Computed values

Q: What does DFT (r2SCAN) give for RuSc (Pm-3m) (keeping the TiRu lattice)?
A: The ρ(300 K) is 4.6 uOhm cm.

Task: estimate the DFT (r2SCAN) result for TaMoCN (P3m1).
Answer: ρ(300 K) 33.6 uOhm cm